Calculated properties

compound  space group  functional  remark  formation enthalpy [eV/atom]
ordered LaP0.8Sb0.2  Immm, orthorhombic  PBEsol  -  -1.5
Zr4FeNiAs2  Pm, monoclinic  HSE06  -  -0.7
TaV2W2Si10  I4/mmm, tetragonal  r2SCAN  -  -0.3
SrPdBr6  R-3m, rhombohedral  LDA  doubtful: it includes the strain energy of another functional's geometry  -1.2